## barium palladium germanide (BaPdGe) (P2₁3), (001) surface, 6.7 Å film
GGA-PBEsol results
surface formation energy: 0.93 J/m^2

## niobium palladium silicide (Nb₂PdSi₂) (P4/mbm), (101) surface, 12.7 Å film
HSE results
remark: doubtful: it includes the strain energy of another functional's geometry
surface formation energy: 2.46 J/m^2

## SnSi₃C₂Ge₂ (110) surface (Fmm2), 12.3 Å film
DFT-LDA results
remark: doubtful: it includes the strain energy of another functional's geometry
surface formation energy: 1.05 J/m^2

## silver copper oxide (AgCuO₂) (P2₁/c), (010) surface, 9.8 Å film
rev-vdW-DF2 results
remark: doubtful: it includes the strain energy of another functional's geometry
surface formation energy: 1.31 J/m^2

## indium gallium oxide (InGaO₂) (R-3m), (10-10) surface, 5.2 Å film
r2SCAN+D4 results
surface formation energy: 1.52 J/m^2

## Cs2VF4 (I4/mmm), (001) surface, 14.6 Å film
HSE results
remark: not the ground state
surface formation energy: 0.07 J/m^2

## InSnI3 (C2/m), (110) surface, 8.6 Å film
HSE results
surface formation energy: 0.07 J/m^2

## YPdZn (P-62m), (10-10) surface, 18.7 Å film
GGA-PBEsol results
surface formation energy: 1.49 J/m^2

## Ba-La-Zn compound BaLa₂Zn₃ (P4/mmm), (101) surface, 14.3 Å film
r2SCAN+SOC results
remark: doubtful: it includes the strain energy of another functional's geometry
surface formation energy: 0.87 J/m^2

## silver zinc gallium oxide (AgZn₂GaO₄) (I-42m), (100) surface, 9.6 Å film
r²SCAN results
surface formation energy: 1.31 J/m^2

## barium copper gallium sulfide (BaCu₂GaS₄) (I-42m), (100) surface, 15.8 Å film
HSE12 results
remark: doubtful: it includes the strain energy of another functional's geometry
surface formation energy: 0.34 J/m^2

## Ta-Fe-Pt compound TaFe₂Pt (I-4m2), (100) surface, 5.6 Å film
HSE results
remark: doubtful: it includes the strain energy of another functional's geometry
surface formation energy: 2.42 J/m^2

## Hf-Ti-Ni compound HfTiNi₂ (P2₁/m), (100) surface, 14.2 Å film
r2SCAN+rVV10 results
surface formation energy: 2.07 J/m^2

## ZrMo3C2N2 (C2/m), (010) surface, 7.4 Å film
r2SCAN+SOC results
remark: doubtful: it includes the strain energy of another functional's geometry
surface formation energy: 2.66 J/m^2

## CaPtZn3 (Cmcm), (110) surface, 5.1 Å film
HSE results
remark: doubtful: it includes the strain energy of another functional's geometry
surface formation energy: 0.90 J/m^2

## Mg-Au-Ga compound Mg₆AuGa (I4/mmm), (100) surface, 4.9 Å film
HSE results
remark: doubtful: it includes the strain energy of another functional's geometry
surface formation energy: 0.65 J/m^2

## Al₂SiTe (110) surface (I-42d), 14.7 Å film
GGA-PBEsol results
surface formation energy: 0.71 J/m^2

## MnCoGe (P63/mmc), (10-10) surface, 3.5 Å film
PET-OMat-S (machine-learned potential) results
surface formation energy: 1.71 J/m^2

## SrLaCu2As2 (P-3m1), (11-20) surface, 6.2 Å film
r2SCAN+SOC results
remark: doubtful: it includes the strain energy of another functional's geometry
surface formation energy: 1.09 J/m^2

## calcium aluminum fluoride (Ca₂AlF₈) (C2/m), (100) surface, 4.4 Å film
mBEEF results
remark: doubtful: it includes the strain energy of another functional's geometry
surface formation energy: 0.73 J/m^2

## fergusonite TbNbO₄ (010) surface, 11.0 Å film
GGA-PBEsol results
remark: doubtful: the run may have ended in a false, metastable or unconverged electronic or spin state
surface formation energy: 1.29 J/m^2

## barium zinc bismuth antimonide (BaZnBiSb) (I4/mmm), (100) surface, 11.3 Å film
HSE results
remark: doubtful: it includes the strain energy of another functional's geometry
surface formation energy: 0.55 J/m^2

## Ti-Fe-Ir compound Ti₂FeIr (Fm-3m), (110) surface, 6.4 Å film
GGA-PBEsol results
surface formation energy: 2.43 J/m^2

## ruthenium platinum phosphide (RuPtP) (F-43m), (110) surface, 3.9 Å film
GGA-PBEsol results
surface formation energy: 2.06 J/m^2